r²SCAN + spin-orbit coupling run on Ti4Ge(PO4)6 [R3] finished: valence spin splitting = 0.00 meV, conduction spin splitting = 3 meV
r²SCAN+rVV10 run on C11H6Cl2FN [P-1] finished: hole mass (at 2° from a) = 1.7 m_e, hole mass (along b) = 14 m_e
r2SCAN run on NiGe3P4 [I-42m] finished: nearest neighbours (Ni–P) = 2.14 Å, nearest neighbours (Ge–P) = 2.35 Å
r²SCAN+rVV10 run on ordered SnTa0.5Nb0.5Te2 [P-6m2] finished: nearest neighbours (Nb–Te) = 2.77 Å, nearest neighbours (Ta–Te) = 2.77 Å, nearest neighbours (Sn–Te) = 3.10 Å